When Ca₄HfO₆ in R-3c, #167 is calculated with DFT-r2SCAN, the E_form is -3.29 eV atom⁻¹.
When CdAl₄As₄Se in Cm, #8 is calculated with r2SCAN+rVV10, the bulk modulus B0 is 72 GPa.
When Y₂Sc₃Rh₂ in C2/m, #12 is calculated with DFT-r2SCAN, the volume is 23.0 A^3/atom.
When Nb2SiTe4 in P-1 is calculated with r2SCAN+rVV10, the volume is 25.9 A^3/atom.
We ran r2SCAN+rVV10 on Bi2SeS2 in Pnma and found that its shear modulus of elasticity is 12 GPa and its E is 33 GPa.
When Zr₅Ge₂Te₄ in R-3m, #166 is calculated with DFT-PBEsol, the square-wire resistivity ρ (w = 8 nm, T = 300 K) is 109.1 μΩ cm.
We ran DFT-r2SCAN on Ca₂Zr₃O₈ in C2/m, #12 and found that its E_form is -3.58 eV atom⁻¹.
We ran fully quasi-harmonic phonons in HSE06 (with r2SCAN's k-mesh correction) on rock-salt SrO in Fm-3m, #225 and found that its HSE06 fully quasi-harmonic mean linear CTE at 300 K is 14.0 ppm/K. When SrO (Fm-3m) is measured, the linear thermal expansion coefficient is 13.7 10⁻⁶/K.